Simulation summary

Formula, Space group, Case, Method, Cell volume per atom [Å³/atom]
Na4Mg2SeS3, "Pmm2, #25", -, SevenNet-l3i5 (machine-learned potential), 26
La2TiFeO6, P4/mmm, at 5 GPa, SevenNet-0 (machine-learned potential), 12
Hf3VO8, "P-4m2, #115", -, PET-OMat-S (machine-learned potential), 11
Sc2InGaN4, "I4/mmm, #139", -1.5% biaxial strain in the (001) plane, DFT-PBE, 11
Mn2NiAuSb2, "R3m, #160", at 4 GPa, DFT-PBEsol, 18
ruthenium(VIII) oxide, "C2/c, #15", +0.75% biaxial strain in the (100) plane, DFT (LDA), 13
RuSi2, "Fm-3m, #225", -, AM05, 15
Li4Mn3NiO8, C2/m, -, PBE+U, 9
Sn3TeSe5, "P3m1, #156", -, PBE+D3(BJ), 26
AlB2-type NbB2, P6/mmm, -, SevenNet-0 (machine-learned potential), 9
ordered Hf0.5Ti0.5N, "C2, #5", -, PET-OMat-S (machine-learned potential), 11
TiCrCSi, "R3m, #160", -4.5% uniaxial strain along [0001], MACE-MPA-0 (machine-learned potential), 12